{"formula": "Ti replacing In near the interface of an amorphous Al2O3 layer on amorphous In3GaZn2O8", "case": "2.3 Å into the a-In3GaZn2O8 from interface 1", "xc": "r2SCAN", "remark": "one site in one model; shallow levels aren't counted", "stable charge state across the a-In3GaZn2O8 band gap [e]": 1}